1. La₂YLuO₆ in Pm: MACE-MPA-0 (machine-learned potential) frequency of the lowest Γ-point optical mode (negative values denote imaginary frequencies) 70.23 cm-1
2. CuGaS₂ (copper gallium disulfide) in P4/mmm: DFT-LDA frequency of the lowest Γ-point optical mode (negative values denote imaginary frequencies) 68.23 cm-1
3. ordered Sn₀.₃₇₅Si₀.₆₂₅ in Pm: GGA-PBE frequency of the lowest Γ-point optical mode (negative values denote imaginary frequencies) 53.61 cm-1
4. HfMo₂N₃ in P6₃/mmc: SevenNet-l3i5 (machine-learned potential) frequency of the lowest Γ-point optical mode (negative values denote imaginary frequencies) 43.95 cm-1
5. LuSc₂N₃ in Immm, uniaxially strained by +0.8% along [001]: MACE-MPA-0 (machine-learned potential) frequency of the lowest Γ-point optical mode (negative values denote imaginary frequencies) 168.9 cm-1
6. LaBi2O4Cl in P4/mmm: PBEsol+D3(BJ) frequency of the lowest Γ-point optical mode (negative values denote imaginary frequencies) 54.70 cm-1
7. GeSi₂ in P-3m1, (0001) in-plane biaxial strain of +3.6%: MACE-MPA-0 (machine-learned potential) frequency of the lowest Γ-point optical mode (negative values denote imaginary frequencies) 80.84 cm-1
8. cubic lanthanum dihydride: PET-OMAD-S (machine-learned potential) frequency of the lowest Γ-point optical mode (negative values denote imaginary frequencies) 606.4 cm-1